- Rh(111)/wolframite-structured ZnWO4(010): r2SCAN+rVV10 interfacial distance 2.00 angstrom
- Ni(001)/rock salt-structured MgO(110): r2SCAN+rVV10 interfacial distance 2.08 angstrom
- Ir(001)/Sr-terminated orthorhombic perovskite-structured SrHfO3(010): r2SCAN+rVV10 interfacial distance 2.28 angstrom
- Ru(0001)/thortveitite-structured Y2Si2O7(110): r2SCAN+rVV10 interfacial distance 2.19 angstrom
- Bi(0001)/olivine-structured Mg2SiO4(100): r2SCAN+rVV10 interfacial distance 2.55 angstrom
- Al(001)/rhombohedral trifluoride-structured AlF3(01−12): r2SCAN+rVV10 interfacial distance 1.77 angstrom
- Ru(0001)/wolframite-structured MgWO4(010): r2SCAN+rVV10 interfacial distance 2.04 angstrom
- Fe(110) on AlF3(11−20) (rhombohedral trifluoride structure): r2SCAN+rVV10 interfacial distance 2.11 angstrom
- Re(0001) on LiNbO3(11−20) (lithium niobate structure): r2SCAN+rVV10 interfacial distance 1.29 angstrom
- Ru(0001) on LaAlO3(10−10) (rhombohedral perovskite structure): r2SCAN+rVV10 interfacial distance 2.17 angstrom
- W(110)/B-type pentoxide-structured Ta2O5(100): r2SCAN+rVV10 interfacial distance 1.62 angstrom
- Pd(111)/SiO2(0001) (quartz type): r2SCAN+rVV10 interfacial distance 2.92 angstrom
- TiAl(101)/HfO2(210) (polar orthorhombic hafnia type): r2SCAN+rVV10 interfacial distance 1.91 angstrom
- Ir(001)/HfO2(001) (tetragonal zirconia type): r2SCAN+rVV10 interfacial distance 1.67 angstrom
- Co(0001)/ZrO2(001) (baddeleyite type): r2SCAN+rVV10 interfacial distance 1.45 angstrom
- Ti(0001)/β-YF3-structured YF3(001): r2SCAN+rVV10 interfacial distance 1.70 angstrom